Formula & Case & Functional & Remark & Result \\
\hline
wet-etch step in which aqueous OH⁻ breaks the Si-H bond of SiGe (modeled as the cluster Si(GeH$_{3}$)F$_{2}$-H) & 3 further explicit waters, etchant at 1 mol/L, an alternative to the lowest path found, associative path & PBE0-D3(BJ)/SMD//B3LYP-D4 & this method missed its lab check; rough, as a constrained structure stands in for a saddle & maximum Gibbs energy rise from the reactants or any minimum to a later transition state at 25 °C 72.7 kJ mol⁻¹ \\
aqueous cleavage of the In-O bond of In(OH)2(H2O)-OGa(OH)2(H2O) (a cluster model of an oxide of In, Ga, Zn or Sn, such as IGZO or ITO) by oxalic acid & 3 further explicit waters, etchant at 1 mol/L, a path on which the metal first binds the new group & PBE0-D3(BJ)/SMD//B3LYP-D4 & this method missed its lab check; the metal has fewer neighbors than in many solids, so may react far more easily than its film; the metal may hold too few waters; ωB97M-V's barriers on metals are below measured ones; forms with a further bridge, which can be much lower, were left out & maximum Gibbs energy rise from the reactants or any minimum to a later transition state at 25 °C 63.5 kJ mol⁻¹; lg(k/s⁻¹) per bond from Eyring theory at 25 °C and c(etchant) = 1 mol/L 1.7 \\
Si–Ge bond cleavage in SiH(GeH$_{3}$)(SiH$_{3}$)-GeH$_{3}$ (a cluster model of SiGe) by F⁻ in aqueous solution & 3 further explicit waters, etchant at 1 mol/L, associative path & PBE0-D3(BJ)/SMD//B3LYP-D4 & this method missed its lab check; ωB97M-V's barriers for Ge and SiGe are far above those from measured etch rates & maximum Gibbs energy rise from the reactants or any minimum to a later transition state at 25 °C 104.7 kJ mol⁻¹; lg(k/s⁻¹) per bond from Eyring theory at 25 °C and c(etchant) = 1 mol/L -5.5 \\
aqueous oxidation of the Si-Si bond of Si(SiH3)(OH)2-SiH3 (a cluster model of silicon) by H2O2 with F⁻ & 3 further explicit waters, etchant at 1 mol/L, its parts already together, multistep oxidation & ωB97M-V/C-PCM//B3LYP-D4 & this method missed its lab check & maximum Gibbs energy rise from the reactants or any minimum to a later transition state at 25 °C 49.0 kJ mol⁻¹; log10 of the pseudo-first-order Eyring rate constant per bond in s⁻¹ at 25 °C and 1 mol/L preassociated etchant 4.2 \\
Si-N bond breaking in silicon nitride (modeled by the cluster Si(NH$_{2}$)$_{3}$-NH$_{2}$) by H2O with assistance from F⁻ in aqueous solution & 3 further explicit waters, etchant at 1 mol/L, associative path & LC-ωPBE-D3(BJ)/SMD//B3LYP-D4 & this method missed its lab check; ωB97M-V's Si-N barriers are far below those from measured etch rates & maximum Gibbs energy rise from the reactants or any minimum to a later transition state at 25 °C 92.1 kJ mol⁻¹; lg(k/s⁻¹) per bond from Eyring theory at 25 °C and c(etchant) = 1 mol/L -3.3 \\
aqueous cleavage of the Ti-N bond of Ti(OH)3-NHTi(OH)3 (a cluster model of the oxidised surface of a nitride of Ti) by oxalic acid & 3 further explicit waters, etchant at 1 mol/L, a path on which the metal first binds the new group & ωB97M-V/C-PCM//B3LYP-D4 & this method missed its lab check; rough, as its top isn't a saddle; the metal has fewer neighbors than in many solids, so may react far more easily than its film; the metal may hold too few waters; ωB97M-V's barriers on metals are below measured ones; forms with a further bridge, which can be much lower, were left out & maximum Gibbs energy rise from the reactants or any minimum to a later transition state at 25 °C 83.3 kJ mol⁻¹; lg(k/s⁻¹) per bond from Eyring theory at 25 °C and c(etchant) = 1 mol/L -1.8 \\
aqueous cleavage of the Si-N bond of Si(NH2)3-N(SiH3)2 (a cluster model of silicon nitride) by water (helped by NH4⁺) & 3 further explicit waters, etchant at 1 mol/L, associative path & ωB97M-V/C-PCM//B3LYP-D4 & this method missed its lab check; probably overstates the barrier, as another protonated group would leave first; another path, with a much lower barrier, may be taken instead; ωB97M-V's Si-N barriers are far below those from measured etch rates & maximum Gibbs energy rise from the reactants or any minimum to a later transition state at 25 °C 85.6 kJ mol⁻¹; lg(k/s⁻¹) per bond from Eyring theory at 25 °C and c(etchant) = 1 mol/L -2.2 \\
Si–N bond cleavage by aqueous HF2⁻ in the silicon nitride cluster model Si(OH)3-NHSi(OH)3 & 3 further explicit waters, etchant at 1 mol/L, associative path & ωB97M-V/C-PCM//B3LYP-D4 & this method missed its lab check; ωB97M-V's Si-N barriers are far below those from measured etch rates & maximum Gibbs energy rise from the reactants or any minimum to a later transition state at 25 °C 47.5 kJ mol⁻¹; lg(k/s⁻¹) per bond from Eyring theory at 25 °C and c(etchant) = 1 mol/L 4.5 \\
aqueous cleavage of the Ge-O bond of GeH(GeH3)2-OH (a cluster model of germanium) by HF with H3O⁺ & 3 further explicit waters, etchant at 1 mol/L, its parts already together, associative path & r2SCAN-D4/SMD//B3LYP-D4 & this method missed its lab check; rough, as its top isn't a saddle & maximum Gibbs energy rise from the reactants or any minimum to a later transition state at 25 °C 18.6 kJ mol⁻¹; log10 of the pseudo-first-order Eyring rate constant per bond in s⁻¹ at 25 °C and 1 mol/L preassociated etchant 9.5 \\
Ge(OH)$_{3}$-GeH$_{3}$ + HF reaction in water (Ge-Ge cleavage, Ge cluster model) & 3 further explicit waters, etchant at 1 mol/L, an alternative to the lowest path found, associative path & PBE0-D3(BJ)/SMD//B3LYP-D4 & this method missed its lab check; ωB97M-V's barriers for Ge and SiGe are far above those from measured etch rates & maximum Gibbs energy rise from the reactants or any minimum to a later transition state at 25 °C 159.3 kJ mol⁻¹ \\
neutral aqueous hydrolysis of WO$_{2}$(OH)–OWO$_{2}$OH (a cluster mimicking WO$_{3}$) at the W–O bond & 3 further explicit waters, in pure water, hydrolysis & PBE0-D3(BJ)/SMD//B3LYP-D4 & this method missed its lab check; the metal has fewer neighbors than in many solids, so may react far more easily than its film; the metal may hold too few waters; ωB97M-V's barriers on metals are below measured ones; forms with a further bridge, which can be much lower, were left out & maximum Gibbs energy rise from the reactants or any minimum to a later transition state at 25 °C 34.5 kJ mol⁻¹; lg(k/s⁻¹) per bond from Eyring theory in pure H2O at 25 °C 6.8 \\
Zr-N bond-breaking reaction in wet etching of an oxidized zirconium nitride surface (modeled as the cluster Zr(OH)$_{3}$-NH$_{2}$) by aqueous HF & 3 further explicit waters, etchant at 1 mol/L, a path on which the metal first binds the new group & LC-ωPBE-D3(BJ)/SMD//B3LYP-D4 & this method missed its lab check; the metal has fewer neighbors than in many solids, so may react far more easily than its film; the metal may hold too few waters; ωB97M-V's barriers on metals are below measured ones & maximum Gibbs energy rise from the reactants or any minimum to a later transition state at 25 °C 51.0 kJ mol⁻¹; lg(k/s⁻¹) per bond from Eyring theory at 25 °C and c(etchant) = 1 mol/L 3.9 \\